First-principles data

Compound	Space group	Method	Result
CuHgSCl	Pbam, no. 55	r2SCAN+rVV10	electron effective mass mn* (density of states) 0.33 m_0; effective density of states for electrons at T = 300 K 4.7e+18 cm⁻³; energy difference between the first and second conduction bands 0.54 eV; valence-band hole effective mass 1.4 m_0; density-of-states mass md* for holes 4.1 m_0; effective density of states at the valence band edge at 300 K 2.1e+20 cm⁻³
LiCa2SiN3	P21/c, no. 14	HSE06	calculated bandgap energy 4.01 eV
WRu3	P63/mmc	r2SCAN	450 nm reflectance 61 %; 550 nm reflectance 62 %; 633 nm reflectance 60 %; 650 nm reflectance 59 %
LiTl2PaSe4	P2/m, no. 10	r2SCAN+rVV10	mh at 2° to the (001) plane normal 0.34 m_0; b-axis hole mass mh,b 1.6 m_0; mh* (2° from a) 2.1 m_0